[r2SCAN+rVV10] Ag2 Cl6 Sn1 [#162]: shear modulus = 9 GPa, Young's modulus = 26 GPa
[DD-RSH-CAM] NaB3C [Pnma]: calculated band gap = 2.01 eV
[r2SCAN] Gd5Ti2TaO14 [P1]: volume = 12.8 Å³ per atom
[r2SCAN+rVV10] ordered Ga₀.₇₅Al₀.₂₅Sb [#121]: shear modulus = 34 GPa, Young's modulus = 85 GPa